First-principles data

Q: What does PBEsol on HSE06 geometries give for chromium incorporated on the titanium sublattice (Cr_Ti) in anatase TiO2 (charge +2, spin 1, about Cs symmetry, nucleus: Ti with 6 O at 1.86 to 2.02 Å, 3.0 Å from the atom with the most spin, mean of 2 alike) (remark: not checked against measurements; a lower, rearranged state exists; the ground state is unsure; not a gapped ground state in this method)?
A: The quadrupole coupling constant eQV_zz/h for titanium-47 is 12.3 MHz.